Within PBEsol, Cd2 Cu1 O3 (#71) (-0.5% biaxial strain in the (100) plane) is found to have a maximum distance from Cu to its first-shell neighbors of 1.933 Å and an εzz (z normal to the (100) plane) of 0.446 %.
Within PBEsol, Ca1 Cu1 Mg1 O3 (#44) (at 8 GPa) is found to have a maximum distance from Cu to its first-shell neighbors of 1.935 Å and a volumetric change of -5.552 %.
Within PBE, Co1 Cu4 Ni1 Sn2 (#38) (+1.2% uniaxial strain along [001]) is found to have a maximum distance from Cu to its first-shell neighbors of 2.910 Å and a mean lateral strain ε_lat of -0.379 %.
Within PBEsol, Cu3 Ni3 Sn2 (#38) (+3.6% biaxial strain in the (001) plane) is found to have a maximum distance from Cu to its first-shell neighbors of 3.044 Å and an εzz (z normal to the (001) plane) of -3.372 %.
Within r2SCAN, Au2 Cu2 In3 Sn1 (#25) is found to have a maximum distance from Cu to its first-shell neighbors of 3.063 Å.
Within PBE, Ag1 Cu1 Hg1 I4 (#16) is found to have a maximum distance from Cu to its first-shell neighbors of 2.635 Å.
Within PBEsol, Ag1 Cu1 Hf4 (#12) (-3% uniaxial strain along [001]) is found to have a maximum distance from Cu to its first-shell neighbors of 3.170 Å and a mean lateral strain ε_lat of 1.046 %.
Within PBE, Cu3Sn (Pmmn) (-0.8% biaxial strain in the (001) plane) is found to have a maximum distance from Cu to its first-shell neighbors of 3.066 Å and an εzz (z normal to the (001) plane) of 1.159 %.
Cr1 Cu1 Hf1 Se4 (#10) (+1% uniaxial strain along [001]) was studied in PBEsol, where its maximum distance from Cu to its first-shell neighbors equals 2.649 Å and its mean lateral strain ε_lat equals -0.292 %.
Ag2 Cu1 Sn1 (#31) (at 4 GPa) was studied in PBEsol, where its maximum distance from Cu to its first-shell neighbors equals 2.894 Å and its volumetric change equals -3.329 %.
Al1 Co2 Cu1 O4 (#12) (at 3 GPa) was studied in PBE, where its maximum distance from Cu to its first-shell neighbors equals 1.906 Å and its volumetric change equals -1.691 %.
Within PBEsol, Cu4 La1 Ni1 (#65) (-2% biaxial strain in the (001) plane) is found to have a maximum distance from Cu to its first-shell neighbors of 2.494 Å and an εzz (z normal to the (001) plane) of 1.705 %.
Cu2 Ni1 Sn1 (#38) (-1.2% uniaxial strain along [010]) was studied in PBEsol, where its maximum distance from Cu to its first-shell neighbors equals 2.864 Å and its mean lateral strain ε_lat equals 0.418 %.
Co3 Cu3 Sn2 (#25) (-2.4% uniaxial strain along [100]) was studied in PBEsol, where its maximum distance from Cu to its first-shell neighbors equals 2.945 Å and its mean lateral strain ε_lat equals 0.834 %.
Within PBEsol, Ag1 Cu3 Ni2 (#6) (+2.4% biaxial strain in the (001) plane) is found to have a maximum distance from Cu to its first-shell neighbors of 2.678 Å and an εzz (z normal to the (001) plane) of -1.832 %.
CuSbS2 (Pnma) was studied in PBEsol, where its maximum distance from Cu to its first-shell neighbors equals 2.288 Å.
Au1 Cl3 Cs1 Cu1 (#40) (+0.8% uniaxial strain along [100]) was studied in PBE, where its maximum distance from Cu to its first-shell neighbors equals 2.263 Å and its mean lateral strain ε_lat equals -0.173 %.
Within PBE, In3Cu5O4 (C2) (+1.5% biaxial strain in the (100) plane) is found to have a maximum distance from Cu to its first-shell neighbors of 1.864 Å and an εzz (z normal to the (100) plane) of -2.131 %.
CuGaSeTe (Cc) (+1% biaxial strain in the (100) plane) was studied in PBE, where its maximum distance from Cu to its first-shell neighbors equals 2.602 Å and its εzz (z normal to the (100) plane) equals -0.609 %.
Cu2 Ga1 In1 O4 (#58) (+1% biaxial strain in the (100) plane) was studied in PBE, where its maximum distance from Cu to its first-shell neighbors equals 1.879 Å and its εzz (z normal to the (100) plane) equals -0.854 %.
Al1 Cu1 Ru2 (#31) was studied in PBEsol, where its maximum distance from Cu to its first-shell neighbors equals 2.691 Å.
Within PBEsol, Co1 Cu1 Ni1 (#44) (-1.5% biaxial strain in the (100) plane) is found to have a maximum distance from Cu to its first-shell neighbors of 2.489 Å and an εzz (z normal to the (100) plane) of 1.211 %.
Al3 Cu2 Ir1 (#42) (at 3 GPa) was studied in r2SCAN, where its maximum distance from Cu to its first-shell neighbors equals 2.720 Å and its volumetric change equals -1.847 %.
Cu5 Ni1 Sn2 (#6) (-0.8% uniaxial strain along [001]) was studied in PBEsol, where its maximum distance from Cu to its first-shell neighbors equals 2.889 Å and its mean lateral strain ε_lat equals 0.259 %.
Within PBE, Cu1 Ge3 Te4 (#65) is found to have a maximum distance from Cu to its first-shell neighbors of 2.862 Å.
Within r2SCAN, Cu6 Sn5 (#15) (+1.5% biaxial strain in the (001) plane) is found to have a maximum distance from Cu to its first-shell neighbors of 2.876 Å and an εzz (z normal to the (001) plane) of -1.194 %.
Within PBEsol, Cu1 Na3 O2 (#72) is found to have a maximum distance from Cu to its first-shell neighbors of 1.870 Å.
Within PBE, Al4 Cu1 Ir1 Ru2 (#47) is found to have a maximum distance from Cu to its first-shell neighbors of 3.046 Å.
Within PBE, Al4 Cu3 Ni1 Ti4 (#6) (-0.75% biaxial strain in the (001) plane) is found to have a maximum distance from Cu to its first-shell neighbors of 2.921 Å and an εzz (z normal to the (001) plane) of 0.474 %.
Within PBEsol, Cu3 Rh1 (#67) (at 4 GPa) is found to have a maximum distance from Cu to its first-shell neighbors of 3.072 Å and a volumetric change of -2.074 %.
Al1 Cu1 Ti2 (#65) (at 4 GPa) was studied in r2SCAN, where its maximum distance from Cu to its first-shell neighbors equals 2.862 Å and its volumetric change equals -2.848 %.
Within PBEsol, Ag1 Co2 Cu1 (#10) (+2.25% biaxial strain in the (001) plane) is found to have a maximum distance from Cu to its first-shell neighbors of 2.649 Å and an εzz (z normal to the (001) plane) of -1.486 %.